NbV3O10 (niobium vanadium oxide) in #6; r2SCAN+D3(BJ) (remark: doubtful: the cell and its end members may not have kept one structure); ΔE_mix vs. Pmmn V2O5 and Pmmn Nb2O5 16.84 meV per atom
NbVO5 in Pmn21; PET-OMAD-S+D3(BJ) (machine-learned potential) (remark: doubtful: the cell and its end members may not have kept one structure); ΔE_mix vs. Pmmn V2O5 and Pmmn Nb2O5 19.14 meV per atom